First-principles data

In4TeSe2S (Pm) / RPBE (remark: doubtful: it includes the strain energy of another functional's geometry) / formation energy referenced to the Pm phases of In₄Se₃S and In₄Te₃S: 6.855 meV atom⁻¹